Simulation summary

defect-free single crystal of CsCl-type RuAl, uniaxial tensile strain perpendicular to (111) at 0 K, no Poisson contraction or shear, minimal cell precluding slip, positive in tension
functional: RPBE
normal stress (at 33.75% strain): 28.2 GPa
normal stress (at 34.5% strain): 28.2 GPa
normal stress (at 36% strain): 28.1 GPa
normal stress (at 39% strain): 28.0 GPa
normal stress (at 42% strain): 27.8 GPa